First-principles data

niobium titanium molybdenum sulfide NbTiMoS6 (P3m1), +2% biaxial strain in the (0001) plane by r2SCAN+D3(BJ) (remark: doubtful: the average over energy may be far from the value at the Fermi level itself, and can even change the other way) => density of states within about 0.2 eV of the Fermi level 0.486 states/eV per atom